| formula | space group | method | result |
|---|---|---|---|
| In3 Se4 Tl1 | #97 | r2SCAN meta-GGA | ρ 6.28 g/cm^3; formation energy with respect to competing phases 58 meV/atom; E_coh 3.04 eV per atom |
| Cu1 O2 Pd1 | #47 | r2SCAN meta-GGA | net magnetic moment μ 0.00 μB per atom |
| Ba1 Ca2 O3 | #164 | DD-RSH-CAM with spin-orbit coupling | calculated minimum direct energy gap less the fundamental gap with the dielectric-dependent range-separated hybrid DD-RSH-CAM 0.20 eV |
| WC-type VN | - | DFT (PBEsol) | net magnetic moment μ 0.00 μB per atom |